Within r2SCAN+rVV10, Pb(In) in Zr2InSn [P4/mmm] (1 in 8) is found to have a density of electronic states g(E) within roughly 0.4 eV on either side of the Fermi level of 0.496 states/eV per atom. A neutral Pt vacancy in ZrPtSe2Te2 [P-3m1] (24-atom cell, from the pure elements) was studied in rVV10, where its defect formation energy equals 2.46 eV. Within DFT (LDA), a Pb5CdS6(10-10) slab [P-3m1] (3.6 Å film) (remark: doubtful: it includes the strain energy of another functional's geometry) is found to have a surface energy γ of 0.58 J/m². Within DFT-r2SCAN, v(Pt)^0 (site 3 of 4) in Ca2Pt7CuP3 [I-4m2] (26-atom cell) is found to have a maximum host-atom displacement Δr_max of 0.100 Å. Ga9Al6P3As10Te2 [P1] (far pair) was studied in DFT-r2SCAN, where its unit cell dimension a equals 7.001 Å, its b equals 9.868 Å, its lattice constant c equals 10.73 Å and its minimum distance between the two tellurium atoms equals 5.795 Å. Within HISS, an AlAsO4(100) slab [P21] (8.9 Å film) (remark: doubtful: a missing or small moment may come from starting with too little spin, or none) is found to have a valence band maximum below the vacuum level of 7.86 eV. Within HSE06+D3(BJ), Se(W)^0 (next to 5 S and 1 Se) in ordered NbWS3.5Se0.5 [P1] (24-atom cell) is found to have a density of electronic states g(E) within roughly 0.4 eV on either side of the Fermi level of 0.219 states/eV per atom. Br(Sn) in diamond cubic Sn (1 in 32) was studied in TM, where its density of electronic states g(E) within roughly 0.4 eV on either side of the Fermi level equals 0.170 states/eV per atom.